First-principles data

- (101) tetragonal CaAl4 surface [I4/mmm, tetragonal]: r2SCAN meta-GGA WF 3.25 eV